Computed values

Q: What does DFT-HSE06 give for substitutional W on the Zr site in freestanding 1T-ZrSe2 monolayer (remark: such values missed their lab check)?
A: The (+1/+2) double donor level above the valence band is -0.09 eV, the (+1/+2) double donor level below the conduction band is 1.29 eV, the ε(+2/+1) − E_vac is -6.26 eV, the (0/+1) donor level above the valence band is 0.28 eV, the (0/+1) donor level below the conduction band is 0.92 eV and the ε(+1/0) − E_vac is -5.90 eV.

Task: estimate the DFT-r2SCAN result for interstitial Cl in ferroelectric LiTaO3 (R3c) (remark: a lower state may be missing; the spin is unsure).
Answer: number of unpaired spins in charge state +5 0.0 and number of unpaired spins in charge state -1 0.0

Q: What does r2SCAN ΔSCF on r2SCAN+rVV10 geometries give for an O atom (bonded to N, and to Al of the surface) of intact adsorbed Co(CO)3(NO) on bare NiAl(110) (coverage 1.08 per nm²) (remark: its lab check passed, but had no case like this)?
A: The binding energy E_b of the oxygen 1s level with respect to the Fermi energy after calibration to one experimental line is 530.33 eV.

Task: estimate the r2SCAN+rVV10 result for Na adatom on freestanding pristine 1H-MoS2 monolayer, biaxially stretched by 6% (where it lands).
Answer: net Bader charge of Na 0.91 e, nearest-neighbor Na–S distance 2.78 Å and nearest-neighbor Na–Mo distance 3.47 Å

Task: estimate the HSE06 on r2SCAN geometries result for a Zn atom (neighbours O at 1.95, 1.98, 2.06 and 2.17 Å; nearest metal Zn at 2.72 Å; 2.54 Å from the defect) at an O vacancy (charge +2; the missing O was bonded to 3 In and 1 Zn; nearest metals Zn at 2.5 Å, In at 2.6 Å, In at 2.7 Å, In at 2.7 Å and In at 3.0 Å) in a-In-Zn-O (cation ratio In:Zn = 5:1) (remark: such values missed their lab check; a learned potential made the glass).
Answer: ⁶⁷Zn quadrupolar coupling constant C_Q 35.0 MHz and EFG asymmetry parameter η 0.83

Q: What does HSE06 on r2SCAN geometries give for the coherent (111) twin boundary in BN (F-43m, #216) (a rotation twin, under 3% compressive strain along the plane's normal, counting the work against that constant stress, repeated every 34 Å) (remark: not checked against measurements; a shift away from the gap comes only from the repetition)?
A: The calculated bandgap narrowing is -0.068 eV, the ΔE_v relative to the perfect crystal is -0.008 eV and the conduction band offset relative to the perfect crystal (positive upward) is 0.060 eV.

Q: What does rev-vdW-DF2 give for the reaction AlCpCl* → Al(Cp)* + Cl* on Al-terminated γ-TiAl(110) (remark: this method missed its lab check)?
A: The intrinsic activation energy of the surface step, from the adsorbed reactant is 0.27 eV.

Task: estimate the ωB97M-V//ωB97X-D3(BJ) result for gaseous Bi(vinyl)3 (name: trivinylbismuth) (remark: the ion is at best metastable).
Answer: Bi 6p contribution to the orbital occupied by the extra electron at the optimized anion geometry 46 %, C 2p contribution to the orbital occupied by the extra electron at the optimized anion geometry 36 %, C 2s contribution to the orbital occupied by the extra electron at the optimized anion geometry 9 %, fraction of the excess-electron orbital not spanned by the occupied free-atom shells at the anion equilibrium geometry 4 % and r_rms (added-electron orbital, anion at its optimized geometry) 2.5 Å